DFT-r2SCAN run on TaWN2 [P4/mmm] finished: ρ = 15.59 g/cm³, average nearest-neighbour interatomic distance = 2.185 Å, cell parameter a = 3.094 Å, cell length c = 4.371 Å, average distance from the W site to its 6 nearest neighbors = 2.187 Å
DFT-PBEsol run on zinc-blende InP, -2.25% uniaxial strain along [110] finished: ρ = 4.815 g/cm³, average nearest-neighbour interatomic distance = 2.532 Å, shortest P–neighbor distance in the first coordination shell = 2.532 Å, longest P bond length in the first coordination shell = 2.543 Å, average transverse strain = 0.628 %; vs measured: unstrained InP (F-43m): density = 4.79 g/cm³ (theoretical density)
DFT (LDA) run on BaSiCO [P3m1] finished: ρ = 4.567 g/cm³, average nearest-neighbour interatomic distance = 2.016 Å, cell parameter a = 3.596 Å, cell length c = 6.281 Å, average distance from the Ba site to its 4 nearest neighbors = 2.536 Å
DFT-r2SCAN run on CdSn2Te3 [P-3m1] finished: ρ = 6.555 g/cm³, average nearest-neighbour interatomic distance = 3.120 Å, cell parameter a = 4.461 Å, cell length c = 10.77 Å, average distance from the Sn site to its 6 nearest neighbors = 3.173 Å